First-principles data

Li2Ca3S4 [C2/c, monoclinic] | r²SCAN | magnetic moment per atom 0.00 Bohr magnetons per atom
Ba6SrO2(O2)5 [Cm] | r²SCAN | magnetic moment per atom 0.00 Bohr magnetons per atom
AuOF [C2/c, monoclinic] | r²SCAN+D4 | magnetic moment per atom 0.00 Bohr magnetons per atom
Li10MgCd2H16 [R-3m, rhombohedral] | r²SCAN | magnetic moment per atom 0.00 Bohr magnetons per atom
ordered Cs0.5Li0.5Ir2B2 [P4/mmm, tetragonal] | PBE | magnetic moment per atom 0.00 Bohr magnetons per atom
simmonsite Na2LiAlF6 | r²SCAN | magnetic moment per atom 0.00 Bohr magnetons per atom
NbIO6 [P2_1/c, monoclinic] | r²SCAN+D4 | magnetic moment per atom 0.00 Bohr magnetons per atom
PbGeTe2 [R3m, rhombohedral] | r²SCAN+rVV10 | magnetic moment per atom 0.00 Bohr magnetons per atom
CaY2Cu3Si3 [P3m1] | r²SCAN | magnetic moment per atom 0.00 Bohr magnetons per atom
La3Cu4Zn4 [Immm, orthorhombic] | r²SCAN | magnetic moment per atom 0.00 Bohr magnetons per atom
LaPd2Zn2 [I4/mmm, tetragonal] | r²SCAN | magnetic moment per atom 0.00 Bohr magnetons per atom
SrZn2P2 [P-3m1] | r²SCAN | magnetic moment per atom 0.00 Bohr magnetons per atom
Nd2PO2Cl [P21/m] | r²SCAN (remark: 4f moments left out) | magnetic moment per atom 0.00 Bohr magnetons per atom
NaScMo2O8 [C2/c, monoclinic] | r²SCAN | magnetic moment per atom 0.00 Bohr magnetons per atom
ZrP2 [Pnma] | r²SCAN+rVV10 | magnetic moment per atom 0.00 Bohr magnetons per atom
tribarium diarsenate [R-3m, rhombohedral] | r²SCAN | magnetic moment per atom 0.00 Bohr magnetons per atom
barium indium oxide [Ima2, orthorhombic] | r²SCAN | magnetic moment per atom 0.00 Bohr magnetons per atom
zinc-blende scandium(III) nitride | r²SCAN | magnetic moment per atom 0.00 Bohr magnetons per atom
CeRhSb [P6_3/mmc, hexagonal] | r²SCAN+rVV10 | magnetic moment per atom 0.00 Bohr magnetons per atom
MgNiP [Pnma, orthorhombic] | r²SCAN | magnetic moment per atom 0.00 Bohr magnetons per atom
Au3NbSe4 [P-43m, cubic] | r²SCAN+rVV10 | magnetic moment per atom 0.00 Bohr magnetons per atom
CsTlF2 [P21/m] | r²SCAN+rVV10 | magnetic moment per atom 0.00 Bohr magnetons per atom
Na2CdS2 [P-4m2, tetragonal] | r²SCAN | magnetic moment per atom 0.00 Bohr magnetons per atom
scandium oxide fluoride [Fdd2, orthorhombic] | r²SCAN | magnetic moment per atom 0.00 Bohr magnetons per atom